Simulation summary

| crystal | space group | theory | remark | result |
|---|---|---|---|---|
| BaMgN12 | F222 | HISS | doubtful: the cell and its end members may not have kept one structure | BaN6–MgN6 mixing energy (Fddd endmembers as reference) 58.29 meV per atom |
| Pb2BiNbO6 (lead bismuth niobium oxide) | #12 | DFT (r2SCAN) | - | average volume per atom 15.0 Å^3/atom |
| Y3LuO8 (yttrium lutetium oxide) | #8 | DFT (r2SCAN) | doubtful | conduction-band effective mass 1.34 m₀ |
| CsRbSn2O3 (cesium rubidium tin oxide) | #166 | DFT-PBEsol | - | conduction-band effective mass 0.28 m₀ |